Computed values

| Compound | Space group | System | Functional | Remark | Structural energy difference relative to the I41/a form [meV atom⁻¹] |
|---|---|---|---|---|---|
| orthorhombic WSrO4 | Cmc21 | - | GGA-PBEsol | doubtful | 71.43 |
| scheelite-type WPbO4 | - | initial symmetry C2/c | PET-MAD-S 1.6 (machine-learned potential) | - | 0.000 |